First-principles data

We ran DFT-r2SCAN on a Zn atom (bonded to 5 O; 3.54 Å from the defect) at an O vacancy holding two H (charge 0; as two H on metals; the missing O was bonded to 2 Ga and 2 Zn; nearest metals Ga at 1.8 Å, Zn at 2.1 Å, Ga at 2.7 Å, Zn at 2.7 Å and Zn at 3.6 Å) in InGaZnO₄ (amorphous, low density, 5.24 g/cm³) (remark: not checked against measurements; a learned potential made the glass; includes a lasting rearrangement of the glass; with the core hole its sign may differ) and found that its initial-state Zn 1s core-level binding energy shift relative to the Zn average in the defect-free film is -0.45 eV and its Zn 1s BE shift (initial state only, same atom, defective minus pristine) is -0.12 eV.